DFT results

At the r2SCAN+U level, triclinic Cr<sub>7</sub>O<sub>48</sub>SbSr<sub>16</sub>W<sub>8</sub> (P1, triclinic) shows a site magnetic moment (max.) of 2.34 μ_B, a saturation magnetization of 0.15 T and a FM stabilisation energy against the most favourable competing order of -77 meV per magnetic atom.
According to r2SCAN meta-GGA, monoclinic Ag<sub>7</sub>BaF<sub>48</sub>FeV<sub>7</sub> (C2/m, monoclinic) has a formation energy from the elements of -2.59 eV/atom.
At the BEEF-vdW, on RPBE's structures level, the (111) face of cubic MgPt<sub>2</sub>Sn<sub>3</sub> (Pn-3m, cubic) (slab: large) shows a ΔE<sub>ads</sub> of O* (DFT, BEEF-vdW) of 0.48 eV, an E<sub>ads</sub> of CO (BEEF-vdW) of -0.47 eV and a BEEF-vdW adsorption energy difference E<sub>ads</sub>(O) − E<sub>ads</sub>(CO) of 0.94 eV.
At the r2SCAN+rVV10 level, the (101) face of monoclinic Ag<sub>2</sub>CdS<sub>2</sub>Se<sub>2</sub>Sn (Pc, monoclinic) shows a γ<sub>surf</sub> of 0.45 J/m².